compound, space group, system, method, mass density [g/cm3], ⟨dNN⟩ [angstrom], lattice parameter a [angstrom], unit-cell edge length c [angstrom]
Li2NbBiO6, "R3, rhombohedral", "R3 chemical order, 23% hetero-pairs", DFT-PBEsol, 5.784, 1.929, 5.278, 29.40